NH₂/NH-terminated β-Si₃N₄(0001) (6.0 NH₂/nm², 6.0 NH/nm²), etch step (*N)2(*NH)Si(OH) + HF(g) → (*N)2(*NH)SiF + H2O(g) (HF replacing OH), 1.50 nm² surface cell; transition-state theory on RPBE//r²SCAN+rVV10 (remark: r2SCAN+rVV10 missed its lab check on barriers); log10 of the rate of crossing the barrier in s⁻¹ (from the gas at 1 Torr, per free site, 250 °C) -11.9; log10 of the rate of crossing the barrier in s⁻¹ (from the gas at 1 Torr, per free site, 600 °C) -6.2; log10 of the rate constant of crossing the barrier in s⁻¹ (from the adsorbed state, 25 °C) -19.8; log10 of the rate constant of crossing the barrier in s⁻¹ (from the adsorbed state, 250 °C) -6.1; log10 of the rate constant of crossing the barrier in s⁻¹ (from the adsorbed state, 600 °C) 1.1
α-aluminium oxide (space group R3̄c), point defect Os_{Al}, spin magnetic moments of 1 and 2 μB in charge states -4 and -5, respectively, metastable in charge state -4; DFT (r2SCAN) (remark: one charge is never the lowest (negative U); the same atoms are lower as another defect; an unsure charge correction; such energies were too low in their lab check); vertical photoionization energy (electron release from charge -5) 3.03 eV; vertical emission energy if radiative (hole capture at charge -5) 4.12 eV
the Σ5 (310) twin boundary in B20 CoSi; DFT (r2SCAN) (remark: not checked against measurements; r2SCAN probably overstates its magnetism); work of separation 2.96 J/m²
cubic nickel (space group Fm3̄m), interstitial Cl diffusion, ferromagnetically ordered; r²SCAN on rescaled RPBE geometries (remark: not checked against measurements; this functional tends to overestimate metals' moments); migration barrier for diffusion in three dimensions (without zero-point energy) 0.33 eV; migration barrier for diffusion in three dimensions (with zero-point energy from RPBE) 0.32 eV